Simulation summary

an unsupported 8-cation-layer ZrO2 (-101) slab cleaved from the monoclinic P21/c phase (at +3% biaxial strain, bare) was studied in r2SCAN+rVV10 (remark: not checked against measurements), where its magnitude of the in-plane relative cation–anion displacement in the middle of the slab equals 0.040 angstrom and its out-of-plane polar displacement of cations relative to anions at the film centre (magnitude) equals 0.000 angstrom.